formula & space group & system & functional & result \\
\hline
Al2NP & P3m1 & - & r²SCAN & lowest optical phonon at the zone centre (negative if imaginary) 88.46 cm⁻¹ \\
high-temperature clinoenstatite (MgSiO3) & C2/c & +2% uniaxial strain along [010], other dimensions held & PBEsol & mean distance to the nearest neighbour 1.708 Å; shortest distance from Mg to its first shell of neighbours 2.029 Å; longest distance from Mg to its first shell of neighbours 2.344 Å \\